According to HSE, a carbon monovacancy neighboring antisite silicon on the carbon sublattice (VC–SiC) in 4H-carborundum (4H polytype, charge -1, spin 1/2, on the quasi-cubic site of C and the quasi-cubic site of C, about C1 symmetry, nucleus: Si with 4 C at 1.89 to 1.90 Å, 6.07 Å from the atom with the most spin) (remark: the isotropic part lacks core polarization) has a ²⁹Si A-tensor principal component of least magnitude of -20.2 MHz, a median-magnitude eigenvalue of A(²⁹Si) of -20.3 MHz and a silicon-29 hyperfine interaction along the principal axis of strongest coupling of -29.1 MHz.
According to r²SCAN, 3.1 O atoms per nm² between two FeB-type TiSi(010) crystals (lower layer first, close-packed rows parallel) (remark: an idealized interface; a lower structure may exist) has a Q_Bader/A of the O of -4.7 e/nm².
At the r2SCAN+rVV10 level, the reaction Si-O + H2O → Si-OH + H-O of one molecule with one Si-O bond in amorphous MgSiO3 (at one 1.55 Å bond picked for a low transition state, with the attacked Si bonded to 4 O, and the leaving O to 1 Si and 1 Mg at an angle of 151° to the bond, at the transition state) (remark: a learned potential made the glass; other bonds change too; the attacked bond doesn't fully break) shows a separation between the Si under attack and the departing O of 1.64 Å, a Si(attacked)–O(molecule) distance of 2.29 Å, an interatomic distance between the reacting molecule's O and the migrating H of 1.48 Å and a leaving O–transferred H separation of 1.05 Å.
According to HSE, an indium monovacancy neighboring magnesium replacing indium (VIn–MgIn) in bixbyite indium sesquioxide (No. 206) (charge -1, spin 1/2, on the In site with 6 O at a mean 2.18 Å and the In site with 6 O at a mean 2.19 Å, about C1 symmetry, nucleus: In with 6 O at 2.14 to 2.42 Å, 3.28 Å from the atom with the most spin) (remark: the isotropic part lacks core polarization) has a ¹¹⁵In HFC tensor principal value closest to zero of -29.3 MHz, an A(¹¹⁵In) principal value (second largest in magnitude) of -31.0 MHz and a ¹¹⁵In hyperfine A-tensor eigenvalue with the largest absolute value of -31.5 MHz.